Calculations on wurtzite InN [P63mc] with HSE06 (partly with r2SCAN force constants) + 3- and 4-phonon and isotope scattering (remark: not checked against measurements) yield a ⟨τph⁻¹⟩ (0.5 THz, 300 K) of 1.3 ns⁻¹, a ⟨τph⁻¹⟩ (1 THz, 300 K) of 2.5 ns⁻¹, a ⟨τph⁻¹⟩ (1.5 THz, 300 K) of 4.7 ns⁻¹, a ⟨τph⁻¹⟩ (2 THz, 300 K) of 9.5 ns⁻¹, a ⟨τph⁻¹⟩ (3 THz, 300 K) of 38 ns⁻¹ and a ⟨τph⁻¹⟩ (4 THz, 300 K) of 25 ns⁻¹.

With HSE06 (partly with r2SCAN force constants) + 3- and 4-phonon and isotope scattering, we obtain for beta-Si3N4 [P63/m, No. 176] (remark: not checked against measurements; this method makes the pure crystal's conductivity far too high) a ⟨τph⁻¹⟩ (2 THz, 300 K) of 6.1 ns⁻¹, a ⟨τph⁻¹⟩ (3 THz, 300 K) of 13 ns⁻¹, a ⟨τph⁻¹⟩ (4 THz, 300 K) of 17 ns⁻¹, a ⟨τph⁻¹⟩ (6 THz, 300 K) of 38 ns⁻¹, a ⟨τph⁻¹⟩ (8 THz, 300 K) of 53 ns⁻¹ and a ⟨τph⁻¹⟩ (12 THz, 300 K) of 86 ns⁻¹.

Calculations on α-Ga2O3 [R-3c, No. 167] with HSE06 (partly with r2SCAN force constants) + 3- and 4-phonon and isotope scattering (remark: not checked against measurements) yield a ⟨τph⁻¹⟩ (1.5 THz, 300 K) of 46 ns⁻¹, a ⟨τph⁻¹⟩ (2 THz, 300 K) of 83 ns⁻¹, a ⟨τph⁻¹⟩ (3 THz, 300 K) of 220 ns⁻¹, a ⟨τph⁻¹⟩ (4 THz, 300 K) of 430 ns⁻¹, a ⟨τph⁻¹⟩ (6 THz, 300 K) of 470 ns⁻¹ and a ⟨τph⁻¹⟩ (8 THz, 300 K) of 980 ns⁻¹.

Calculations on zinc-blende GaSb with r2SCAN + 3- and 4-phonon and isotope scattering (remark: not checked against measurements) yield a ⟨τph⁻¹⟩ (0.5 THz, 300 K) of 1.7 ns⁻¹, a ⟨τph⁻¹⟩ (1 THz, 300 K) of 2.4 ns⁻¹, a ⟨τph⁻¹⟩ (1.5 THz, 300 K) of 16 ns⁻¹, a ⟨τph⁻¹⟩ (2 THz, 300 K) of 44 ns⁻¹ and a ⟨τph⁻¹⟩ (3 THz, 300 K) of 49 ns⁻¹.